First-principles data

Q: What does DD-RSH-CAM give for AlB2N3 (Imm2)?
A: The calculated energy gap is 5.32 eV.

Q: What does r²SCAN+D3(BJ) give for MoSTe (Cm)?
A: The calculated energy gap is 0.88 eV.

Q: What does HSEsol+SOC give for La2InCuSi2 (P-6m2)?
A: The calculated energy gap is 0.00 eV.

Q: What does vdW-DF3-opt1 give for SnGe4Pb7 (P3m1)?
A: The calculated energy gap is 0.00 eV.